PbEuS₂ (R-3m, no. 166), lithium substituting for lead (Li_{Pb}), doped with 25% lithium by WC → total spin magnetic moment of the cell 27 μB, largest atomic spin magnetic moment 6.660 μB
Zn₃Hg₂S₄Se (Imm2, no. 44), (010)-oriented surface, d_slab = 4.0 Å by DFT-PBEsol → electron affinity (EA) 3.8 eV